{"formula": "orthorhombic Ti2Rh3Ir3 intermetallic", "sg": "Pmmm, #47", "xc": "r2SCAN meta-GGA", "free-carrier plasma frequency [eV]": 5.76, "Fermi velocity v_F (rms) [×10⁵ m/s]": 5.04, "λ × ρ_0 [×10⁻¹⁶ Ω m²]": 8.22, "minimum unscreened plasma frequency [eV]": 5.62, "max. plasma freq. [eV]": 5.92, "resistivity × MFP along the best axis [×10⁻¹⁶ Ω m²]": 7.93}